Calculated properties

gas-phase dissociative ionization e⁻ + AlMe(nBu) → Al(nBu)⁺ + CH3 + 2 e⁻ | r2SCAN-D4//ωB97X-D3(BJ) (remark: not checked against measurements) | 0 K thermochemical limit for the reaction: 8.98 eV
dissociative electron attachment to gas-phase InI3 yielding I⁻ and InI2 | B2GP-PLYP-D3(BJ)//ωB97X-D3(BJ) (remark: not checked against measurements) | 0 K thermochemical limit for the reaction: -0.35 eV
gas-phase ion-pair formation e⁻ + PHMe → PMe⁺ + H⁻ + e⁻ | PBE0-D3(BJ)//ωB97X-D3(BJ) (remark: not checked against measurements) | 0 K thermochemical limit for the reaction: 11.42 eV
e + BF2(OH) → F + BF(OH)+ + 2e (dissociative ionization, gas phase) | B2GP-PLYP-D3(BJ)//ωB97X-D3(BJ) (remark: not checked against measurements) | 0 K thermochemical limit for the reaction: 14.79 eV
gas-phase EI fragmentation pathway MoOClBr + e⁻ → MoOBr + Cl⁺ + 2e⁻ | CCSD(T)//ωB97X-D3(BJ) (remark: not checked against measurements; some of this molecule's thresholds have a large triples correction) | 0 K thermochemical limit for the reaction: 17.27 eV
gas-phase EI fragmentation pathway SnH3(SiH3) + e⁻ → SnH2(SiH3) + H⁺ + 2e⁻ | PBE0-D3(BJ)//ωB97X-D3(BJ) (remark: not checked against measurements) | 0 K thermochemical limit for the reaction: 16.66 eV
dissociative attachment of a free electron to POF2 (gas phase, products PF2⁻ and O) | PBE0-D3(BJ)//ωB97X-D3(BJ) (remark: not checked against measurements) | 0 K thermochemical limit for the reaction: 4.42 eV
electron-induced heterolytic cleavage CuCl(OH) → Cu(OH)⁺ + Cl⁻ in the gas phase | PBE0-D3(BJ)//ωB97X-D3(BJ) (remark: not checked against measurements) | 0 K thermochemical limit for the reaction: 8.91 eV
gas-phase dissociative ionization e⁻ + MoO2Cl(NEtMe) → MoOCl(NEtMe) + O⁺ + 2 e⁻ | r2SCAN-D4//ωB97X-D3(BJ) (remark: not checked against measurements; a ground state's spin is unsure) | 0 K thermochemical limit for the reaction: 20.49 eV
gas-phase dissociative electron attachment e⁻ + SnCl3(NHMe) → SnCl2(NHMe) + Cl⁻ | r2SCAN-D4//ωB97X-D3(BJ) (remark: not checked against measurements) | 0 K thermochemical limit for the reaction: -0.20 eV
the gas-phase ion-pair formation e⁻ + CF3CH2CH3 → CF3CH2CH2⁺ + H⁻ + e⁻, parent molecule: 1,1,1-trifluoropropane | CCSD(T)//ωB97X-D3(BJ) (remark: not checked against measurements) | 0 K thermochemical limit for the reaction: 12.43 eV
the gas-phase dissociative electron attachment e⁻ + RuF2Cl2 → RuF2Cl + Cl⁻ | PBE0-D3(BJ)//ωB97X-D3(BJ) (remark: not checked against measurements; a ground state's spin is unsure) | 0 K thermochemical limit for the reaction: -1.34 eV
gas-phase dissociative ionization e⁻ + MoCl3(NEtMe) → MoCl2(NEtMe)⁺ (rearranged) + Cl + 2 e⁻ | PBE0-D3(BJ)//ωB97X-D3(BJ) (remark: not checked against measurements) | 0 K thermochemical limit for the reaction: 10.99 eV
gas-phase dissociative ionization e⁻ + IrMeCl3 → IrCl3⁺ + CH3 + 2 e⁻ | PBE0-D3(BJ)//ωB97X-D3(BJ) (remark: not checked against measurements; a ground state's spin is unsure) | 0 K thermochemical limit for the reaction: 11.64 eV
the gas-phase dissociative electron attachment e⁻ + HfFCl → HfF⁻ + Cl | ωB97M-V//ωB97X-D3(BJ) (remark: not checked against measurements) | 0 K thermochemical limit for the reaction: 5.03 eV
gas-phase EI fragmentation pathway InF2 + e⁻ → InF + F⁺ + 2e⁻ | r2SCAN-D4//ωB97X-D3(BJ) (remark: not checked against measurements) | 0 K thermochemical limit for the reaction: 20.28 eV
dissociative electron capture by Rh(OH) to form Rh + OH⁻ in the gas phase | r2SCAN-D4//ωB97X-D3(BJ) (remark: not checked against measurements; a ground state's spin is unsure; an atom's spin-orbit lowering may be too small) | 0 K thermochemical limit for the reaction: 1.44 eV
gas-phase dissociative ionization e⁻ + Si(NMe2)2(OMe) → Si(NMe2)(OMe)⁺ + NMe2 + 2 e⁻ | ωB97M-V//ωB97X-D3(BJ) (remark: not checked against measurements) | 0 K thermochemical limit for the reaction: 9.84 eV
gas-phase ion-pair formation e⁻ + GaMe2(NH2) → GaMe2⁺ + NH2⁻ + e⁻ | PBE0-D3(BJ)//ωB97X-D3(BJ) (remark: not checked against measurements) | 0 K thermochemical limit for the reaction: 9.22 eV
the gas-phase ion-pair formation e⁻ + Sn(NEtMe) → Sn⁻ + NEtMe⁺ (rearranged) + e⁻ | CCSD(T)//ωB97X-D3(BJ) (remark: not checked against measurements) | 0 K thermochemical limit for the reaction: 6.54 eV
gas-phase ion-pair formation e⁻ + SeMe(CF3) → Se(CF3)⁻ + CH3⁺ + e⁻ | PBE0-D3(BJ)//ωB97X-D3(BJ) (remark: not checked against measurements) | 0 K thermochemical limit for the reaction: 9.93 eV
gas-phase dissociative electron attachment e⁻ + Pt(acac)2 → Pt(acac) + acac⁻, acac: acetylacetonato | B2GP-PLYP-D3(BJ)//ωB97X-D3(BJ) (remark: not checked against measurements) | 0 K thermochemical limit for the reaction: 2.22 eV
electron-induced heterolytic cleavage PdO(OH) → Pd(OH)⁺ + O⁻ in the gas phase | PBE0-D3(BJ)//ωB97X-D3(BJ) (remark: not checked against measurements) | 0 K thermochemical limit for the reaction: 10.32 eV
electron-induced heterolytic cleavage CrOBr3 → CrOBr2⁺ + Br⁻ in the gas phase | CCSD(T)//ωB97X-D3(BJ) (remark: not checked against measurements; some of this molecule's thresholds have a large triples correction) | 0 K thermochemical limit for the reaction: 8.67 eV